We ran RPBE-D3//r2SCAN+rVV10 on InMe2Cl adsorbed on α-cristobalite SiO2(101) with 4.9 single silanols per nm² (coverage 0.61 per nm², intact) (remark: the same calculation in r2SCAN+rVV10 missed its lab check; counts from the monomer, though the vapour can be largely dimers) and found that its adsorption energy E_ads (negative = exothermic) is -0.96 eV.
We ran ωB97M-V//r2SCAN+rVV10 on MeOH adsorbed on Si(100)-(2×1), with one Cl on each dimer atom (coverage 0.85 per nm², intact) (remark: not checked against measurements) and found that its adsorption energy E_ads (negative = exothermic) is -0.21 eV.
We ran RPBE-D3//r2SCAN+rVV10 on HBr* on m-HfO2(001) fluorinated with 7.6 bridging F per nm² (coverage 0.95 per nm², intact) (remark: not checked against measurements; one of several forms of this termination; the surface is metastable, as it has a lower form; at best metastable, as a reacted form is lower in r2SCAN+rVV10) and found that its adsorption energy E_ads (negative = exothermic) is -0.42 eV.